## TaBeAl (P63/mmc)
DFT (r2SCAN) results
calculated VBM–CBM gap: 0.00 eV

## LiBC (P63/mmc)
hybrid DFT (HSE06) results
calculated VBM–CBM gap: 1.62 eV

## Ba3Ti3O6(BO3)2 (P31m)
r2SCANh results
calculated minimum direct band gap: 4.32 eV
calculated band gap in the presence of spin-orbit coupling: 3.93 eV
crystal density: 4.99 g/cc
decomposition energy ΔE_d (compound minus competing phases): 11 meV per atom

## Zn2VO4 (Imma)
r2SCAN+U results
volume: 10.6 A^3/atom

## In2SiTe (I-42d), temperature: 300
Boltzmann equation in PET-MAD, on a structure that the potential relaxed and DFT didn't results
relative weight of the Wigner coherence term in κ_lat at room temperature (BTE with an ML interatomic potential): 1.00 %
four-phonon scattering fraction for heat-carrying phonons at room temperature (BTE, MLIP): 19.0 %
mean free path above which phonons carry half of the heat at room temperature (Boltzmann transport, machine-learned potential): 85.2 nm
lattice thermal conductivity κ_a at room temperature (Boltzmann transport, ML potential): 5.33 W/m·K
phononic thermal conductivity κ_ph parallel to the crystallographic b axis at room temperature from the BTE with a machine learning potential (MLP): 5.33 W/m·K
lattice contribution to the c-axis thermal conductivity at room temperature from Boltzmann transport theory with a machine learning potential (MLP): 4.65 W/m·K

## β-GaS
r2SCAN+D4 results
modulus of elasticity in shear: 22 GPa
elastic modulus (E): 54 GPa

## CsCN3 (P-1)
HSE06, of the electrons alone, at long wavelengths results
birefringence δ: 0.234
refractive index (RI): 1.498

## Na2ZnPbSn4 (Cc), temperature: 600, bands: hse06, carriers: holes, doping: 19
strained cells' levels (r2SCAN, without spin-orbit coupling) results
DP constant for holes: 2.7 eV